DFT results

Formula & Space group & System & Theory & Remark & Quadrupolar coupling constant C_Q of ¹¹⁵In [MHz] & ∫(ρ↑ − ρ↓) dV over the atom's Voronoi cell [electrons] \\
\hline
InGaZnO4 & P2/m & Se on O's site, Ga and Zn ordered in rows, charge +1, spin 1/2, on the O site with 2 Ga and 2 Zn at a mean 2.03 Å, about Cs symmetry, nucleus: In with 6 O at 2.13 to 2.25 Å, 4.65 Å from the atom with the most spin, mean of 2 alike & PBEsol on HSE06 geometries & this charge is never the stable one & 199 & 0.000 \\